Calculated properties

Within DFT-PBE, Zr$_2$SiGe (Pmmm, No. 47) is found to have a D(E) averaged from about 0.2 eV below to about 0.2 eV above E$_F$ of 0.426 states/eV per atom and an average Fermi velocity of 3.936 10⁵ m/s.
Within rev-vdW-DF2, ZrTaSnSe$_6$ (P3m1, No. 156) is found to have a D(E) averaged from about 0.2 eV below to about 0.2 eV above E$_F$ of 0.308 states/eV per atom.
AlB$_2$ (P6/mmm, No. 191) was studied in DFT-PBE, where its D(E) averaged from about 0.2 eV below to about 0.2 eV above E$_F$ equals 0.124 states/eV per atom, its isotropically averaged Drude plasma energy equals 9.052 eV, its intraband plasma energy for polarisation parallel to the basal plane equals 8.382 eV, its intraband plasma frequency ω$_p$ (E ∥ c) equals 10.26 eV, its ρ × λ (directional average) equals 8.973 10⁻¹⁶ Ω m² and its product of resistivity and electron mean free path in the ab plane equals 10.74 10⁻¹⁶ Ω m².
Within PBE+D3(BJ), NbWS2Te2 (P-6m2) (+3.6% shear strain between [11-20] and [1-100]) is found to have a D(E) averaged from about 0.2 eV below to about 0.2 eV above E$_F$ of 0.631 states/eV per atom, a strain energy of 3.410 meV atom⁻¹ and a σ$_{shear}$ of 1.690 GPa.
ZrTaSiGe (Pmm2, No. 25) was studied in LDA (VWN), where its D(E) averaged from about 0.2 eV below to about 0.2 eV above E$_F$ equals 0.444 states/eV per atom.
A sheet of GeIn2STe3 was studied in RPBE, where its D(E) averaged from about 0.2 eV below to about 0.2 eV above E$_F$ equals 0.271 states/eV per atom.
Within WC+SOC, CuPdSn (I4/mmm, No. 139) is found to have a D(E) averaged from about 0.2 eV below to about 0.2 eV above E$_F$ of 0.374 states/eV per atom.
Within DFT-PBEsol, MnFeNi6 (P4/mmm) is found to have a D(E) averaged from about 0.2 eV below to about 0.2 eV above E$_F$ of 0.750 states/eV per atom, a spin polarization near the Fermi level of -38.11 % and a largest local spin magnetic moment μ$_{spin}$ of 3.364 Bohr magnetons.
Mo$_2$SbS$_2$ (P2$_1$/m, No. 11) (-3% biaxial strain in the (001) plane) was studied in DFT-r2SCAN, where its D(E) averaged from about 0.2 eV below to about 0.2 eV above E$_F$ equals 0.314 states/eV per atom.
In$_5$AgTe$_3$ (P$\bar{6}$2m, No. 189) (on the lattice of Na5AgTe3) was studied in DFT-PBEsol, where its D(E) averaged from about 0.2 eV below to about 0.2 eV above E$_F$ equals 0.410 states/eV per atom.
Ti$_2$AlCu (P4/mmm, No. 123) (on the lattice of Ti2CoCu) was studied in DFT (LDA), where its D(E) averaged from about 0.2 eV below to about 0.2 eV above E$_F$ equals 0.919 states/eV per atom and its average Fermi velocity equals 2.039 10⁵ m/s.
Within DFT (LDA), V3Ge (Pm-3m) is found to have a D(E) averaged from about 0.2 eV below to about 0.2 eV above E$_F$ of 1.144 states/eV per atom.
Within RPBE, Mo2RuCoSi2 (Pmmm) (+2.4% biaxial strain in the (001) plane) is found to have a D(E) averaged from about 0.2 eV below to about 0.2 eV above E$_F$ of 0.695 states/eV per atom.
PbLaTi$_2$O$_6$ (R32, No. 155) (on the lattice of PbLaFe2O6) was studied in DFT-PBE, where its D(E) averaged from about 0.2 eV below to about 0.2 eV above E$_F$ equals 0.249 states/eV per atom.
MnFePt$_2$ (I$\bar{4}$m2, No. 119) was studied in DFT-PBEsol, where its D(E) averaged from about 0.2 eV below to about 0.2 eV above E$_F$ equals 0.756 states/eV per atom, its average Fermi velocity equals 3.078 10⁵ m/s, its spin polarization near the Fermi level equals 56.00 % and its largest local spin magnetic moment μ$_{spin}$ equals 3.339 Bohr magnetons.
TaVS5 (I4mm) was studied in RPBE, where its D(E) averaged from about 0.2 eV below to about 0.2 eV above E$_F$ equals 0.586 states/eV per atom.
shandite-type Rh$_3$Pb$_2$S$_2$ (+1% biaxial strain in the (0001) plane) was studied in DFT-PBEsol, where its D(E) averaged from about 0.2 eV below to about 0.2 eV above E$_F$ equals 0.561 states/eV per atom, its strain energy equals 2.341 meV atom⁻¹ and its mean in-plane normal stress in the tension-positive convention equals 1.887 GPa.
Cu$_3$Mn$_3$PSb$_2$ (P3m1, No. 156) was studied in DFT-PBEsol, where its D(E) averaged from about 0.2 eV below to about 0.2 eV above E$_F$ equals 0.510 states/eV per atom, its spin polarization near the Fermi level equals -26.80 % and its largest local spin magnetic moment μ$_{spin}$ equals 3.912 Bohr magnetons.
Within PBE+D3(BJ), HgPBr (Cm, No. 8) (+1.5% biaxial strain in the (001) plane) is found to have a D(E) averaged from about 0.2 eV below to about 0.2 eV above E$_F$ of 0.095 states/eV per atom, a strain energy of 3.371 meV atom⁻¹ and a mean in-plane normal stress in the tension-positive convention of 1.304 GPa.
TaMoC$_2$ (P$\bar{3}$m1, No. 164) was studied in DFT (LDA), where its D(E) averaged from about 0.2 eV below to about 0.2 eV above E$_F$ equals 0.561 states/eV per atom and its average Fermi velocity equals 3.943 10⁵ m/s.
Within DFT-PBE, InBSbAs (P3m1, No. 156) is found to have a D(E) averaged from about 0.2 eV below to about 0.2 eV above E$_F$ of 0.058 states/eV per atom.
C$_2$Si$_3$ (Imm2, No. 44) was studied in LAK, where its D(E) averaged from about 0.2 eV below to about 0.2 eV above E$_F$ equals 0.304 states/eV per atom.
Within LDA (VWN), Al$_2$NP (P$\bar{3}$m1, No. 164) is found to have a D(E) averaged from about 0.2 eV below to about 0.2 eV above E$_F$ of 0.301 states/eV per atom and an average Fermi velocity of 9.756 10⁵ m/s.
Measurements on unstrained Fe0.5Ni0.5 (alloy, Fm-3m) find an ordered moment of 2.54 μB (single crystal, for Fe, 300 K, disordered, neutron scattering). NiFe (P$\bar{6}$m2, No. 187) (+3% shear strain between [1-100] and [0001]) was studied in optB88-vdW, where its D(E) averaged from about 0.2 eV below to about 0.2 eV above E$_F$ equals 0.955 states/eV per atom, its average Fermi velocity equals 3.088 10⁵ m/s, its spin polarization near the Fermi level equals -52.50 %, its largest local spin magnetic moment μ$_{spin}$ equals 2.431 Bohr magnetons, its strain energy equals 1.995 meV atom⁻¹ and its σ$_{shear}$ equals 1.907 GPa.
La$_2$Pd$_2$Pb (P4/mbm, No. 127) was studied in rSCAN, where its D(E) averaged from about 0.2 eV below to about 0.2 eV above E$_F$ equals 0.594 states/eV per atom.
CdGeN$_2$ (P3m1, No. 156) (+3% biaxial strain in the (0001) plane, other dimensions held) was studied in rSCAN, where its D(E) averaged from about 0.2 eV below to about 0.2 eV above E$_F$ equals 0.139 states/eV per atom.
Within RPBE, TiWSi$_4$ (F222, No. 22) is found to have a D(E) averaged from about 0.2 eV below to about 0.2 eV above E$_F$ of 0.330 states/eV per atom.
TaMoS3Se (P3m1) (-0.5% biaxial strain in the (0001) plane) was studied in r2SCAN+D3(BJ), where its D(E) averaged from about 0.2 eV below to about 0.2 eV above E$_F$ equals 0.408 states/eV per atom.
Mo$_3$Cr$_3$Si$_2$ (R32, No. 155) (+3% uniaxial strain along [0001]) was studied in revPBE, where its D(E) averaged from about 0.2 eV below to about 0.2 eV above E$_F$ equals 0.645 states/eV per atom.
TlInSb$_2$ (P4/mmm, No. 123) (on the lattice of TlInBi2) was studied in DFT (LDA), where its D(E) averaged from about 0.2 eV below to about 0.2 eV above E$_F$ equals 0.475 states/eV per atom and its average Fermi velocity equals 8.304 10⁵ m/s.
Within DFT-r2SCAN, fcc Sn is found to have a D(E) averaged from about 0.2 eV below to about 0.2 eV above E$_F$ of 0.502 states/eV per atom, an average Fermi velocity of 15.87 10⁵ m/s, a C$_{11}$ of 49.30 GPa, a C$_{12}$ of 52.51 GPa and a C$_{44}$ of 13.92 GPa.
Within revPBE, Pb2SnRuO6 (P4/mmm) (at 12 GPa) is found to have a D(E) averaged from about 0.2 eV below to about 0.2 eV above E$_F$ of 0.344 states/eV per atom, a spin polarization near the Fermi level of -7.88 % and a largest local spin magnetic moment μ$_{spin}$ of 0.689 Bohr magnetons.